First-principles data

* LaYNi4Ga2 (P-6m2), Cu substituting for Ni (next to 3 Ga, 1 La, 3 Ni and 3 Y), 1 in 16: r2SCAN meta-GGA lattice parameter along the a axis 4.147 Å, c lattice constant 9.307 Å, mean dopant-site bond length (CN = 10) 2.719 Å, ΔV$_{atom}$/V$_{atom}$ 0.408 %
* Ba5Pt2In (Fmmm), Zn substituting for In, 1 in 4: DFT (PBEsol) lattice parameter along the a axis 11.95 Å, unit-cell edge length b 11.97 Å, c lattice constant 15.75 Å, mean dopant-site bond length (CN = 10) 3.698 Å, ΔV$_{atom}$/V$_{atom}$ -0.627 %
* Ru2CoAl3 (I4/mmm): r2SCAN meta-GGA lattice parameter along the a axis 4.145 Å, c lattice constant 17.69 Å
* L12 NbRu$_{3}$, Ge$_{Nb}$ center, dopant: Ge, 25%: r2SCAN meta-GGA lattice parameter along the a axis 3.857 Å, mean dopant-site bond length (CN = 12) 2.691 Å, ΔV$_{atom}$/V$_{atom}$ -1.148 %
* Zr$_{2}$PS$_{2}$ (R$\bar{3}$m): r²SCAN+D3(BJ) lattice parameter along the a axis 3.674 Å, c lattice constant 26.72 Å, density 4.426 g/cm³, average distance from each atom to its closest neighbor 2.577 Å, avg. interlayer spacing 8.907 Å
* chalcopyrite CuGaS2 (I-42d), Ti substituting for Ga, 25% Ti: HSE06 hybrid DFT lattice parameter along the a axis 5.354 Å, c lattice constant 10.73 Å
* TaNbO$_{5}$ (P2/m), S$_{O}$ center (site 4 of 6), 1 in every 20 substituted: r2SCAN meta-GGA lattice parameter along the a axis 6.328 Å, unit-cell edge length b 3.790 Å, c lattice constant 7.438 Å, mean dopant-site bond length (CN = 3) 2.451 Å, ΔV$_{atom}$/V$_{atom}$ 3.370 %
* WNi$_{2}$ (Immm): r2SCAN meta-GGA lattice parameter along the a axis 2.632 Å, unit-cell edge length b 3.606 Å, c lattice constant 7.653 Å, density 13.77 g/cm³, average distance from each atom to its closest neighbor 2.531 Å, minimum interatomic distance 2.531 Å